Computed values

Within ωB97M-V//r2SCAN+rVV10, the reaction [C8H17O3P]H* + MoO2Cl2 → [C8H17O3P]MoO2Cl* + HCl at a full inhibitor layer of octylphosphonic acid (bound by OctPO3H2 + OH* → PC8H18O3* + H2O; 4.1 per nm²) on amorphous SiO2 film surface with an areal OH density of 4.1/nm² (lateral cell area: 1.45 nm²) (remark: not checked against measurements; a chelated product may be lower; one patch of a glass that a learned potential made; the slab has a lower form) is found to have a reaction energy from the separated reactants to the adsorbed products of 0.00 eV. Within HSE06-D3(BJ)//r2SCAN+rVV10, the reaction MoOCl4 → MoOCl4* (in which the surface's O-H bond parts) on amorphous HfO2 film surface with an areal OH density of 6.7/nm² (lateral cell area: 1.19 nm²) (remark: not checked against measurements; one patch of a glass that a learned potential made; other bonds change too) is found to have a reaction energy from the separated reactants to the adsorbed products of -2.32 eV.